Computed values

When the reaction O-H* + AlMe3 → O-AlMe2* + CH4 (AlMe3 = trimethylaluminium) at a full inhibitor layer of bis(dimethylamino)dimethylsilane (bound by SiMe2(NMe2)2 + H* → SiC4H12N* + C2H7N; 2.1 per nm²) on amorphous SiO2 with 4.1 OH per nm² (1.45 nm² cell) is calculated with r2SCAN+rVV10 (remark: not checked against measurements; one patch of a glass that a learned potential made; the slab has a lower form), the transition-state energy relative to the separated reactants is 0.00 eV, the activation barrier relative to the adsorbed state is 1.29 eV, the E_TS(inhibited) − E_TS(uninhibited), each at its best site is 0.91 eV, the ΔE_r for forming the adsorbed products from the non-interacting reactants is -1.65 eV and the ΔE_rxn (separated reactants → separated products) is -1.73 eV.
When the reaction Mo(CO)6 → Mo(CO)5* + CO at a full inhibitor layer of hexafluoroacetylacetone (enol) (bound by Hhfac + OH* → C5HO2F6* + H2O; 2.7 per nm²), less one molecule per cell, on a-Al2O3 (7.2 OH/nm²) (surface cell area 1.11 nm²) is calculated with HSE06-D3(BJ)//r2SCAN+rVV10 (remark: not checked against measurements; an unconfirmed saddle; one patch of a glass that a learned potential made; the slab has a lower form), the transition-state energy relative to the separated reactants is 1.62 eV and the activation barrier relative to the adsorbed state is 2.01 eV.
We ran r2SCAN+rVV10 on the reaction Hf(OiPr)4 → C12H27HfO4* + H* (by C-H scission; Hf(OiPr)4 = tetraisopropoxohafnium) at a full inhibitor layer of aniline (bound by aniline → C6H6N* + ½ H2; 1.9 per nm²) on bare Ru(0001) (1.57 nm² cell) (remark: not checked against measurements; an unconfirmed saddle) and found that its transition-state energy relative to the separated reactants is -1.15 eV, its activation barrier relative to the adsorbed state is 0.96 eV and its E_TS(inhibited) − E_TS(uninhibited), each at its best site is 1.65 eV.
We ran HSE06-D3(BJ)//r2SCAN+rVV10 on the reaction O-H* + Hf(NMe2)4 → O-Hf(NMe2)3* + HNMe2 (Hf(NMe2)4 = tetrakis(dimethylamido)hafnium) at a full inhibitor layer of (dimethylamino)trimethylsilane (bound by SiMe3(NMe2) + H* → SiC3H9* + C2H7N; 3.9 per nm²) on amorphous Ta2O5 with 4.7 OH per nm² (1.27 nm² cell) (remark: not checked against measurements; from a constrained structure, not a true saddle; one patch of a glass that a learned potential made; the slab has a lower form) and found that its transition-state energy relative to the separated reactants is 4.72 eV and its activation barrier relative to the adsorbed state is 5.49 eV.
We ran r2SCAN+rVV10 on the reaction MoO2Cl2 → MoO2Cl* + Cl* at a full inhibitor layer of butylphosphonic acid (bound by BuPO3H2 → PC4H10O3* + ½ H2; 5.4 per nm²) on bare Cu(111) (1.48 nm² cell) (remark: not checked against measurements; from a constrained structure, not a true saddle; includes a rearrangement of the surface; the inhibitors move aside, over an unknown barrier; the top may be a constrained point on the way into the layer) and found that its transition-state energy relative to the separated reactants is 1.57 eV and its E_TS(inhibited) − E_TS(uninhibited), each at its best site is 2.94 eV.
We ran optB88-vdW//r2SCAN+rVV10 on the reaction Hf(MeCp)2Me(OMe) → C14H19HfO* + H* (by C-H scission; Hf(MeCp)2Me(OMe) = methoxo(methyl)bis(methylcyclopentadienyl)hafnium) at a full inhibitor layer of aniline (bound by aniline → C6H6N* + ½ H2; 2.0 per nm²) on bare W(110) (1.48 nm² cell) (remark: not checked against measurements) and found that its transition-state energy relative to the separated reactants is -0.30 eV, its activation barrier relative to the adsorbed state is 0.90 eV, its E_TS(inhibited) − E_TS(uninhibited), each at its best site is 1.94 eV and its ΔE_r for forming the adsorbed products from the non-interacting reactants is -0.93 eV.
When the reaction N-H* + MoCl5 → N-MoCl4* + HCl at a full inhibitor layer of 2,2,6,6-tetramethyl-3,5-heptanedione (enol) (bound by Hthd + NH2* → C11H19O2* + NH3; 1.7 per nm²) on amorphous Si3N4 surface with 4.3 NH2 nm⁻² and 4.3 NH nm⁻² (surface cell area 1.16 nm²) is calculated with HSE06-D3(BJ)//r2SCAN+rVV10 (remark: not checked against measurements; a higher saddle may lie on the way; from a constrained structure, not a true saddle; its edge-sharing tetrahedra may be unusually reactive; one patch of a glass that a learned potential made; the slab has a lower form), the transition-state energy relative to the separated reactants is 0.89 eV and the E_TS(inhibited) − E_TS(uninhibited), each at its best site is 2.16 eV.
When the reaction HfCl4 → HfCl4* (between the inhibitors) at a full inhibitor layer of butanal (bound by butanal → C4H7O* + ½ H2; 5.6 per nm²), less one molecule per cell, on bare TiN(100) slab (surface cell area 1.78 nm²) is calculated with rev-vdW-DF2//r2SCAN+rVV10 (remark: not checked against measurements; the top may be a constrained point on the way into the layer), the transition-state energy relative to the separated reactants is -0.08 eV and the activation barrier relative to the adsorbed state is 0.18 eV.
When the reaction Hf(NMe2)4 → Hf(NMe2)3* + NMe2* (Hf(NMe2)4 = tetrakis(dimethylamido)hafnium) at a full inhibitor layer of ethanol (bound by EtOH → C2H5O* + ½ H2; 5.9 per nm²) on bare Mo(110) (1.54 nm² cell) is calculated with r2SCAN+rVV10 (remark: not checked against measurements), the transition-state energy relative to the separated reactants is 2.34 eV, the activation barrier relative to the adsorbed state is 2.97 eV and the E_TS(inhibited) − E_TS(uninhibited), each at its best site is 5.54 eV.
We ran r2SCAN+rVV10 on the reaction Al-O + NH3 → Al-NH2 + H-O of one molecule with one Al-O bond in a-Zr2Al2O7 (one representative site: d(Al–O) = 1.78 Å, attacked Al neighbors 5 O, leaving O neighbors 2 Al + 1 Zr, ∠Al–O–X = 95°, 136° from this bond) (remark: barely checked against measurements; a learned potential made the glass; other bonds change too; probably about 0.2 eV too low, to judge by coupled cluster on molecules; the search is unsure in glasses with a metal; the attacked bond doesn't fully break; includes a lasting rearrangement of the glass) and found that its reaction barrier measured from the free molecule and the empty glass is 2.64 eV.
We ran r2SCAN+rVV10 on the reaction O-H* + HfCl4 → O-HfCl3* + HCl at a full inhibitor layer of pyrrole (bound by pyrrole + OH* → C4H4N* + H2O; 3.3 per nm²) on amorphous HfO2 with 6.7 OH per nm² (1.19 nm² cell) (remark: not checked against measurements; from a constrained structure, not a true saddle; one patch of a glass that a learned potential made; the true top may be higher) and found that its transition-state energy relative to the separated reactants is 0.09 eV, its activation barrier relative to the adsorbed state is 1.03 eV and its E_TS(inhibited) − E_TS(uninhibited), each at its best site is 1.73 eV.